DFT results

We ran r²SCAN+rVV10 on the strontium iodide SrI$_{2}$ (Pnma) (for T = 300 K) and found that its median mean free path of heat carriers is 23 nm, its median velocity of the phonons responsible for heat conduction is 1.4 km s⁻¹ and its median lifetime of the phonons responsible for heat conduction is 14 ps.

When the gadolinium tin sulfide Gd$_{2}$SnS$_{5}$ (Pbam) (for T = 300 K) is calculated with r2SCAN meta-GGA, the median mean free path of heat carriers is 22 nm, the median velocity of the phonons responsible for heat conduction is 2.3 km s⁻¹ and the median lifetime of the phonons responsible for heat conduction is 9.6 ps.

We ran r2SCAN meta-GGA on the lanthanum gallium nitride La$_{2}$GaN$_{3}$ (C2/c) (for T = 300 K) and found that its median mean free path of heat carriers is 30 nm, its median velocity of the phonons responsible for heat conduction is 2.8 km s⁻¹ and its median lifetime of the phonons responsible for heat conduction is 8.0 ps.

We ran r²SCAN+rVV10 on 2H-MoSe$_{2}$ (for T = 300 K) and found that its median mean free path of heat carriers is 120 nm, its median velocity of the phonons responsible for heat conduction is 2.9 km s⁻¹ and its median lifetime of the phonons responsible for heat conduction is 29 ps.

When zircon-type ScAsO$_{4}$ (I4$_{1}$/amd) (for T = 600 K) is calculated with r2SCAN meta-GGA, the median mean free path of heat carriers is 11 nm, the median velocity of the phonons responsible for heat conduction is 3.7 km s⁻¹ and the median lifetime of the phonons responsible for heat conduction is 2.2 ps.

We ran r²SCAN+U on the barium calcium iron oxide Ba$_{2}$CaFeO$_{6}$ (Fm$\bar{3}$m) (for T = 600 K) and found that its median mean free path of heat carriers is 27 nm, its median velocity of the phonons responsible for heat conduction is 2.9 km s⁻¹ and its median lifetime of the phonons responsible for heat conduction is 9.7 ps.

When Na2BeF4 (P21/c) (at 300 K) is calculated with r2SCAN meta-GGA, the median mean free path of heat carriers is 9.1 nm, the median velocity of the phonons responsible for heat conduction is 2.5 km s⁻¹ and the median lifetime of the phonons responsible for heat conduction is 2.8 ps.

When the bismuth scandium oxide BiScO$_{4}$ (P2/c) (for T = 300 K) is calculated with r2SCAN meta-GGA, the median mean free path of heat carriers is 83 nm, the median velocity of the phonons responsible for heat conduction is 2.8 km s⁻¹ and the median lifetime of the phonons responsible for heat conduction is 24 ps.